crystal	space group	system	method	result
SnGeSi6O16	#12	-	SevenNet-0 (machine-learned potential)	B0 270 GPa
Na2Au	#140	(101)-oriented surface, 11.0 Å thick	GGA-PBEsol	calculated electronic band gap 0.00 eV